DFT results

At the HSE06 level, the sodium lithium aluminum fluoride Na2LiAlF6 [R3, #146] shows a theoretical least direct gap of 9.89 eV.